First-principles data

When Ir2CoPdSi2 (P3m1, No. 156) (-2% biaxial strain in the (0001) plane) is calculated with DFT-r2SCAN, the net magnetic moment μ is 0.2 μ_B/atom. When Pt4NiCd (P4/mmm, No. 123) is calculated with AM05+SOC (remark: doubtful), the net magnetic moment μ is 0.2 μ_B/atom. When PbRhF6 (R-3, No. 148) (on the lattice of SnRhF6) is calculated with DFT-r2SCAN, the net magnetic moment μ is 0.1 μ_B/atom. We ran rSCAN on Mn2AlGaN (P4/mmm, No. 123) (on the lattice of Mn2RuGaN) and found that its net magnetic moment μ is 1.1 μ_B/atom.